Simulation summary

At the r2SCAN level, orthorhombic Co₄Ir₂MoW in Amm2 (biaxial ε∥ = +0.5%, (001) plane) shows an electronic DOS in a window of about ±0.2 eV centered on the Fermi energy of 0.505 states/eV per atom, a spin polarization P close to the Fermi level of 12.10 % and a maximum local spin moment of 1.192 Bohr magnetons. At the PBEsol level, Nb4V2Mo3 in P-3m1 (-2% biaxial strain in the (0001) plane) shows an electronic DOS in a window of about ±0.2 eV centered on the Fermi energy of 0.986 states/eV per atom and a mean biaxial stress (tension positive) of -3.694 GPa. According to OFR2, tetragonal Cd₅Ag in P4/mmm (remark: doubtful) has an electronic DOS in a window of about ±0.2 eV centered on the Fermi energy of 0.384 states/eV per atom. At the r2SCAN+SOC level, tetragonal AlCu₂Ti in P4/mmm shows an electronic DOS in a window of about ±0.2 eV centered on the Fermi energy of 0.486 states/eV per atom, a maximum local spin moment of 0.688 Bohr magnetons and a highest atom-resolved orbital moment mL in absolute value of 0.009 Bohr magnetons.